* bare (001) face of beta-phase Mo2N, etch step *NH + HF(g) → F (on 1 Mo) + *NH-H (HF splitting its H-F bond; once the site has reacted with 1 HF), surface unit cell of 1.44 nm²: r2SCAN+rVV10 (remark: r2SCAN+rVV10's magnetism here may be an artefact; the saddle covers only a later part of the step; the surface is metastable, as it has a lower form) Bader charge on the reacting Mo atom in the transition state 0.71 e, Bader charge on the reacting N atom in the transition state -1.31 e, Bader charge on the reacting F atom in the transition state -0.78 e, Bader charge on the reacting H atom in the transition state 0.75 e